the aqueous species Mn(NH3)3(H2O)3²⁺ (octahedral, sextet) was studied in B3LYP-D4/C-PCM with no outer waters, where its manganese–nitrogen bond distance for the ammine ligand equals 2.241 Å and its Mn–O distance to the aqua ligand equals 2.287 Å.